First-principles data

Compound & System & Theory & Remark & Result \\
\hline
clean (100)-oriented TiN surface & N atom (in C2H6N; bonded to 2 C, and to Ti of the surface) of the adsorbed product of the step Hf(NMe2)4 → Hf(NMe2)3* + NMe2*, coverage 0.86 per nm² & PBEsol ΔSCF on r²SCAN+rVV10 geometries & not checked against measurements; the program warned about the relaxation's electronic state; the product may have lower forms; the hole is probably overscreened in this small cell & N 1s CLS (reference: N bonded to 2 C and Hf in gaseous Hf(NMe2)4, adsorbate-free surface WF added) -2.16 eV \\
amorphous InGaZnO4 & 11 O atoms (those within 4 Å of the defect) at interstitial H (charge -1; as H on metal; nearest metals In at 1.7 Å, Ga at 2.4 Å, In at 2.6 Å, In at 3.1 Å and In at 3.2 Å) & r²SCAN & not checked against measurements; a learned potential made the glass; usually not the lowest form at this charge; without the cell's charged background, about 0.2 eV higher per unit of positive charge & average defect-induced change in the initial-state O 1s binding energy of the same atoms -0.23 eV \\
bare W(100) surface & one impact of a neutral 8 eV He atom, incident along the normal, on a line that passes 1.36 Å from W at the top and 1.23 Å from W 1.5 Å below the top, slab at 0 K, depths below the host's highest atom, negative above it & r²SCAN molecular dynamics & one trajectory, not a mean & depth of the incident particle at 25.4 fs 0.34 Å; depth of the incident particle at 31 fs 0.14 Å; depth of the incident particle at 38.9 fs -0.63 Å; depth of the incident particle at 46.7 fs -1.74 Å; depth of the incident particle at 50.3 fs -2.32 Å; depth of the incident particle at 57.5 fs -3.48 Å \\
Si-doped stepped Ir(211) (one dopant atom on the Ir site 2.2 Å below the surface) & - & rev-vdW-DF2 & this method missed its lab check on pure metals & substitution energy of Si for Ir relative to bulk Si and bulk Ir -0.73 eV; ΔE$_{seg}$ (this site minus the equivalent site at 4.6 Å depth) -0.55 eV \\